DFT results

Compound, Space group, Case, Method, Result
monoclinic Zr3S3Se2Te, #8, ε_biax = -3% in the (001) plane, r2SCAN+D3(BJ), calculated band gap 0.00 eV
CsHS, P21/m, on the lattice of CsHSe, vdW-DF2, mean electron effective mass 0.38 m_e